With r2SCAN+rVV10, we obtain for the (1 0 1) facet of tetragonal AgIn3Sb2Te2 (P-4m2) (Sb termination above In and Te and, on the other side, In termination above Sb and Ag) a γ_avg of 0.59 J m-2 and a mean direction-averaged surface stress (tensile positive) of 0.3 N/m.

With r2SCAN, we obtain for the (0 0 1) facet of monoclinic AlLa2Ni2 (C2/c) (Al termination above La and, on the other side, La termination above 2 Ni) a γ_avg of 1.24 J m-2 and a mean direction-averaged surface stress (tensile positive) of 0.9 N/m.

With r2SCAN, we obtain for the (1 1 0) facet of tetragonal AlNi4Zr5 (P4/m) (a half-occupied layer of ZrAl termination above Zr) a γ_avg of 2.15 J m-2 and a mean direction-averaged surface stress (tensile positive) of 1.5 N/m.

Calculations on the (1 0 0) facet of orthorhombic AlB4Cr3 (Pmmm) (3 Cr termination above AlB4 and, on the other side, AlB4 termination above 3 Cr) with r2SCAN yield a γ_avg of 3.02 J m-2 and a mean direction-averaged surface stress (tensile positive) of 0.2 N/m.

Calculations on the (1 0 1) facet of tetragonal Rh4SbSn3Sr2 (P-4m2) (RhSb termination above RhSn and, on the other side, 2 Sr termination above RhSn) with r2SCAN yield a γ_avg of 1.08 J m-2 and a mean direction-averaged surface stress (tensile positive) of 0.8 N/m.

Calculations on the (10-11) facet of NiAs-type STi (S termination above Ti and, on the other side, Ti termination above S) with r2SCAN yield a γ_avg of 1.37 J m-2 and a mean direction-averaged surface stress (tensile positive) of 0.3 N/m.

With r2SCAN, we obtain for the (1 0 0) facet of cubic Ba2EuO6Re (Fm-3m) (O termination above 2 Ba and, on the other side, EuReO4 termination above O) a γ_avg of 1.01 J m-2 and a mean direction-averaged surface stress (tensile positive) of 1.1 N/m.

With r2SCAN+rVV10, we obtain for the (512) surface of Ba3SrCa2Te6 (C2/m) (ending in Ba2SrCaTe4 (out of Ba3SrCa2Te6) over Ba3SrCa2Te6 and, on the other side, ending in BaCaTe2 (out of Ba3SrCa2Te6) over Ba3SrCa2Te6) a γ_avg of 0.62 J m-2 and a mean direction-averaged surface stress (tensile positive) of 0.4 N/m.

Calculations on the (0 0 1) facet of monoclinic Hf3Si4Ti (Pm) (a half-occupied layer of Si termination above Si and Hf and, on the other side, a half-occupied layer of Si termination above Hf, Hf, Si and Si) with r2SCAN yield a γ_avg of 2.46 J m-2 and a mean direction-averaged surface stress (tensile positive) of 2.3 N/m.

With r2SCAN, we obtain for the (1 0 0) facet of cubic C4TaTi3 (Pm-3m) (TiTaC2 termination above Ti2C2 and, on the other side, Ti2C2 termination above TiTaC2) a γ_avg of 1.75 J m-2 and a mean direction-averaged surface stress (tensile positive) of 3.6 N/m.

Calculations on the (0 1 1) facet of orthorhombic As4Sc5Se (Immm) (Se termination above Sc and, on the other side, Sc termination above As, Sc, As, Sc, As, Sc and As) with r2SCAN yield a γ_avg of 1.08 J m-2 and a mean direction-averaged surface stress (tensile positive) of 0.8 N/m.

With r2SCAN, we obtain for the (10-11) facet of trigonal Al5Mo (P321) (Al (out of 7 Al) termination above a half-occupied layer of Al, Al (out of Mo2Al3), Al (out of 6 Al), a half-occupied layer of Al, Al (out of MoAl2), Mo (out of MoAl), 3 Al (out of 5 Al), Al, Al (out of MoAl2), Mo (out of MoAl), a half-occupied layer of Al, 4 Al (out of 6 Al), Al, Mo2Al2 (out of Mo2Al3), a half-occupied layer of Al, 4 Al (out of 7 Al) and 2 Al and, on the other side, 3 Al (out of 7 Al) termination above a half-occupied layer of Al, Al (out of Mo2Al3), 2 Al (out of 6 Al), a half-occupied layer of Al, Al (out of MoAl), MoAl (out of MoAl2), MoAl, 2 Al (out of 5 Al), Al, Al (out of MoAl), MoAl (out of MoAl2), MoAl, a half-occupied layer of Al, 5 Al (out of 6 Al), Al, Mo2Al2 (out of Mo2Al3), a half-occupied layer of Al, 6 Al (out of 7 Al) and 2 Al) a γ_avg of 1.68 J m-2 and a mean direction-averaged surface stress (tensile positive) of 1.3 N/m.

With r2SCAN, we obtain for the (1 1 1) facet of Heusler GaMnRu2 (Ga termination above Ru and, on the other side, Ru termination above Mn) a γ_avg of 3.00 J m-2 and a mean direction-averaged surface stress (tensile positive) of 0.7 N/m.

Calculations on the (1 1 0) facet of tetragonal Al3Zr5 (I4/mcm) (2 Zr termination above Al and, on the other side, Zr2Al2 termination above 2 Zr) with r2SCAN yield a γ_avg of 1.81 J m-2 and a mean direction-averaged surface stress (tensile positive) of 1.6 N/m.

Calculations on the (1 1 1) facet of cubic Ba2InIrO6 (Fm-3m) (BaO3 termination above Ir and, on the other side, In termination above BaO3) with r2SCAN yield a γ_avg of 1.05 J m-2 and a mean direction-averaged surface stress (tensile positive) of 1.0 N/m.

Calculations on the (1 1 1) facet of perovskite-type BLaRh3 (LaRh3 termination above B and, on the other side, B termination above LaRh3) with r2SCAN yield a γ_avg of 1.84 J m-2 and a mean direction-averaged surface stress (tensile positive) of 2.4 N/m.

With r2SCAN, we obtain for the (111) surface of PrFe4Sb12 (Im-3) (ending in PrSb3 (out of PrSb6) over 3 Sb, 3 Fe (out of 4 Fe) and 3 Sb and, on the other side, ending in Fe (out of 4 Fe) over 3 Sb (out of PrSb6) and 3 Sb) a γ_avg of 0.87 J m-2 and a mean direction-averaged surface stress (tensile positive) of 0.1 N/m.

With r2SCAN, we obtain for the (0 1 0) facet of monoclinic BaCoMnO5Y (Pm) (CoMnO3 termination above BaYO2 and, on the other side, BaYO2 termination above CoMnO3) a γ_avg of 1.24 J m-2 and a mean direction-averaged surface stress (tensile positive) of 2.6 N/m.

Calculations on the (111) surface of Ti7WN8 (Fm-3m) (ending in half a plane of Ti over 4 N) with r2SCAN yield a γ_avg of 2.99 J m-2 and a mean direction-averaged surface stress (tensile positive) of -0.3 N/m.

With r2SCAN, we obtain for the (0 0 1) facet of tetragonal Ir2PtV3 (P4/mmm) (V termination above Ir, V and Ir and, on the other side, Pt termination above V) a γ_avg of 2.68 J m-2 and a mean direction-averaged surface stress (tensile positive) of 0.2 N/m.

With r2SCAN, we obtain for the (0001) surface of Li4Ba (P63/mmc) (ending in Li3Ba3 over Li and, on the other side, ending in Li over 3 Li) a γ_avg of 0.44 J m-2 and a mean direction-averaged surface stress (tensile positive) of 0.1 N/m.

Calculations on the (1 0 0) facet of CsCl-type FeV (V termination above Fe and, on the other side, Fe termination above V) with r2SCAN yield a γ_avg of 2.69 J m-2 and a mean direction-averaged surface stress (tensile positive) of 1.1 N/m.

With r2SCAN, we obtain for the (0001) facet of rhombohedral Al8Hf3Nb (R3m) (3 Al termination above Hf, Al, Hf, 3 Al and Nb and, on the other side, Hf termination above Al and Nb) a γ_avg of 1.51 J m-2 and a mean direction-averaged surface stress (tensile positive) of 2.3 N/m.

Calculations on the (1 0 1) facet of tetragonal Au2GaMgSr (I-4m2) (Mg termination above Au and, on the other side, Sr termination above Ga) with r2SCAN yield a γ_avg of 0.89 J m-2 and a mean direction-averaged surface stress (tensile positive) of 0.5 N/m.